{"formula": "Hf₃ScN₄", "sg": "Pm-3m", "xc": "r²SCAN", "G-modulus [GPa]": 185, "Young modulus [GPa]": 451}
{"formula": "OsCo₂Ge₄Te₂", "sg": "P2₁/c", "case": "(100) surface, slab: large", "xc": "the study of adsorption in BEEF-vdW (on RPBE's structures)", "standard deviation of the hydrogen adsorption energy over the BEEF-vdW ensemble [eV]": 0.09, "standard deviation of the sulfur adsorption energy over the BEEF-vdW ensemble [eV]": 0.16, "Bayesian error estimate (BEEF-vdW) for the difference in hydrogen and sulfur adsorption energies [eV]": 0.11}
{"formula": "Ga₁₆Os₆Lu₆Si", "sg": "R3m", "case": "Heᵢ defect", "xc": "r²SCAN", "binding energy (BE) of one additional He atom [eV]": -0.50, "volume occupied by a single inserted He atom [Å3]": 2.9, "total magnetic moment of the cell with one extra He atom relative to the pristine cell [μ_B]": 0.00}
{"formula": "Os2Te3Se", "sg": "P21", "case": "(100) surface", "xc": "r2SCAN+rVV10", "surface energy [J/m2]": 1.33}
{"formula": "Ti₂AlKN₄", "sg": "R-3m", "xc": "r2SCAN+rVV10", "B_0 [GPa]": 185}
{"formula": "CuBa₂", "sg": "P-3m1", "xc": "r2SCAN+rVV10", "calculated density [g/cm3]": 4.01, "energy relative to competing phases [meV atom⁻¹]": 108, "crystal binding energy relative to isolated atoms [eV atom⁻¹]": 2.76, "D(E_F) [per eV per atom]": 0.93}
{"formula": "Na₃HI₂", "sg": "Pnma", "case": "gap: HSE06", "xc": "the Bethe-Salpeter equation (on r2SCAN's bands, from HSE06's gap)", "first bright exciton energy (based on the HSE06 gap) [eV]": 3.95}
{"formula": "Ga₂Te₃", "sg": "Cc", "xc": "a search for surface states (r2SCAN)", "calculated part of the energy gap E_g taken up by surface states [eV]": 0.19, "calculated extent of occupied surface states into the band gap [eV]": 0.00, "calculated in-gap extent of unoccupied surface states below the bulk CBM [eV]": 0.19}
{"formula": "Sn₃Mg₂Se₈", "sg": "P2/c", "xc": "r2SCAN+rVV10", "calculated density [g/cm3]": 5.26, "crystal binding energy relative to isolated atoms [eV atom⁻¹]": 3.44}
{"formula": "AgLa₂PO₂", "sg": "C2/m", "xc": "r²SCAN", "calculated density [g/cm3]": 5.51, "energy relative to competing phases [meV atom⁻¹]": 128, "crystal binding energy relative to isolated atoms [eV atom⁻¹]": 5.66}
{"formula": "V₂Al₃AgO₁₀", "sg": "R-3m", "xc": "HSE06", "calculated band gap [eV]": 4.35}
{"formula": "V₂ZrN₃", "sg": "Immm", "xc": "r²SCAN", "G-modulus [GPa]": 160, "Young modulus [GPa]": 395}